Computed values

r²SCAN gives RbSc₂Cl₇ [Cmmm] (+3% biaxial strain in the (001) plane) a lowest zone-center optical phonon frequency (negative if imaginary) of 31.74 1/cm, a ⟨ε∞⟩ of 3.379 and a static refractive index n(0) averaged over directions of 1.838. GGA-PBEsol gives BaSr₃Mg₂As₄ [Cm] a lowest zone-center optical phonon frequency (negative if imaginary) of 67.60 1/cm. PET-OMat-S+D3(BJ) (machine-learned potential) predicts that Mo2WSe6 [Cm] (at 1 GPa) has a lowest zone-center optical phonon frequency (negative if imaginary) of 119.2 1/cm. GGA-PBEsol predicts that NaLuAs2O7 [C2] (on the lattice of NaScAs2O7) has a lowest zone-center optical phonon frequency (negative if imaginary) of 56.98 1/cm, a ⟨ε∞⟩ of 3.274 and a static refractive index n(0) averaged over directions of 1.809. GGA-PBEsol gives FrNiH [Cmcm] (on the lattice of FrPdH) a lowest zone-center optical phonon frequency (negative if imaginary) of 18.41 1/cm. r²SCAN predicts that ScAlO3 [P21/m] (+3% biaxial strain in the (100) plane, other dimensions held) has a lowest zone-center optical phonon frequency (negative if imaginary) of 126.5 1/cm, a ⟨ε∞⟩ of 3.330 and a static refractive index n(0) averaged over directions of 1.825. GGA-PBEsol predicts that trigonal LiNbO₃ has a lowest zone-center optical phonon frequency (negative if imaginary) of 147.9 1/cm, a ⟨ε∞⟩ of 5.447, a static refractive index n(0) averaged over directions of 2.334 and an extraordinary minus ordinary refractive index of -0.040. Measurements on it find an electronic permittivity of 4.5 (single crystal, at 1060 nm, square of refractive index at 1.06 um), a refractive index of 2.286 (trigonal, at 633 nm) and a size of the birefringence of 0.09 (single crystal, at 589 nm). GGA-PBEsol predicts that B2 CoFe [Pm-3m] (+2.4% biaxial strain in the (110) plane, other dimensions held) has a lowest zone-center optical phonon frequency (negative if imaginary) of 224.5 1/cm. GGA-PBEsol gives B₃As₂Sb [I4̄m2] (at 10 GPa) a lowest zone-center optical phonon frequency (negative if imaginary) of 131.0 1/cm, an average lattice thermal conductivity at room temperature of 325.7 W/(m·K), a κL (⊥ c, 300 K) of 387.2 W/(m·K) and a Tr(κL)/3 at room temperature with zero isotopic mass variance of 377.6 W/(m·K). SOGGA gives InGaSb₂ [P4̄m2] (+1.8% shear strain between [110] and [001]) a lowest zone-center optical phonon frequency (negative if imaginary) of 32.05 1/cm. GGA-PBEsol predicts that Sc₃InGa₂N₆ [Pmmm] has a lowest zone-center optical phonon frequency (negative if imaginary) of -115.3 1/cm. MEAM (force field) predicts that L12 TiPd₃ [Pm3̄m] (-1% biaxial strain in the (001) plane) has a lowest zone-center optical phonon frequency (negative if imaginary) of 131.0 1/cm.